DFT results

| crystal | case | theory | remark | reactive adsorption energy from the gas (negative if exothermic) [eV] |
|---|---|---|---|---|
| SiH3(NMe2) adsorbed on dried amorphous SiO2, with strained, exposed Si and 1.4 free OH per nm² | coverage 0.69 per nm², reacted: split into SiC2H8N (on O) and H (on Si), 1 Si-H bond opened | HSE06-D3//r2SCAN+rVV10 | the same calculation in r2SCAN+rVV10 missed its lab check; one small patch, and a learned potential made the glass; the surface is metastable, as it has a lower form; other products may be lower | -3.44 |
| AlMe2Cl adsorbed on bare tetragonal SrTiO3(001), TiO2-ended | coverage 0.83 per nm², reacted: split into AlCH3 (on O and Sr), CH3 (on Ti) and Cl (on Ti), 1 Al-C and 1 Al-Cl bonds opened | rev-vdW-DF2//r2SCAN+rVV10 | not checked against measurements; the real surface's reconstruction is left out; counts from the monomer, though the vapour can be largely dimers; other products may be lower | -3.02 |
| O₃ adsorbed on the clean GaN(10-10) surface | coverage 1.01 per nm², reacted: split into O2 (on Ga) and O (on N), 1 O-O bond opened | HSE06-D3//r2SCAN+rVV10 | not checked against measurements; other products may be lower | -3.17 |
| trimethyl(pyrrolidino)silane adsorbed on bare RuO2(110) | coverage 0.85 per nm², reacted: its Si on 1 O, rearranged, and in the adsorbate 1 Si-C bond opened and 1 C-N bond formed | vdW-DF2 | the same calculation in r2SCAN+rVV10 missed its lab check; other products may be lower | -2.49 |
| SiMe3Cl adsorbed on bare Si(100), with buckled dimers (p(2×2)) | coverage 0.85 per nm², reacted: split into SiC3H9 (on Si) and Cl (on Si), 1 Si-Cl bond opened | HSE06-D3//r2SCAN+rVV10 | the same calculation in r2SCAN+rVV10 missed its lab check; other products may be lower | -2.53 |
| CO on Si₀.₅Ge₀.₅(100) with Si–OH and Ge–H on every dimer, arranged on alternate sides of the row | coverage 0.82 per nm², reacted: its C on 1 Ge and 1 Si, inserted into a surface bond, and in the surface 1 Ge-Si bond opened | HSE06-D3//r2SCAN+rVV10 | not checked against measurements; one random arrangement of the alloy; other products may be lower | -0.36 |
| adsorbed SiH₄ on clean CoSi₂(111) with a Si–Co–Si triple layer as the outermost layer | coverage 0.91 per nm², reacted: split into SiH3 (on Co) and H (on Co and Si), 1 Si-H bond opened | rev-vdW-DF2 | not checked against measurements; other products may be lower | -1.41 |
| CF₂/m-HfO₂(001) (clean surface) | coverage 0.95 per nm², reacted: split into CF (on Hf and O) and F (on Hf), 1 C-F bond opened | r2SCAN+rVV10 | not checked against measurements; the surface is metastable, as it has a lower form | -4.53 |
| SiI₄ on an otherwise clean Cu(111) surface | coverage 1.14 per nm², reacted: split into SiI (on Cu) and 3 × I (on Cu), 3 I-Si bonds opened | rev-vdW-DF2 | the same calculation in r2SCAN+rVV10 missed its lab check | -3.76 |
| Si₂Cl₆ adsorbed on AlN(0001) with NH₂ on 3/4 of the top Al atoms and NH₃ on the remaining 1/4 | coverage 1.00 per nm², reacted: split into Si2NH2Cl5 (with NH2 from the surface, unbound) and Cl (on Al), 1 Si-Cl bond opened | rev-vdW-DF2//r2SCAN+rVV10 | not checked against measurements; the slab has an unscreened polarization field; other products may be lower | -1.34 |
| SiH₂Cl₂ adsorbate on hydroxylated hexagonal wurtzite ZnO(10-10) with surface densities of 3.0 nm⁻² terminal OH, 3.0 nm⁻² bridging OH and 3.0 nm⁻² H₂O | coverage 0.75 per nm², reacted: split into SiOH3Cl (with OH from the surface, unbound) and Cl (on Zn), 1 Si-Cl bond opened | ωB97M-V//r2SCAN+rVV10 | not checked against measurements; other products may be lower | -1.65 |
| Hf(MeCp)2Me(OMe) adsorbed on Ru(0001), with a quarter layer of O in hcp hollows (2×2) | coverage 0.57 per nm², reacted: split into HfC13H17O (on O) and CH3 (on Ru), 1 Hf-C bond opened | rev-vdW-DF2 | not checked against measurements; other products may be lower | -2.36 |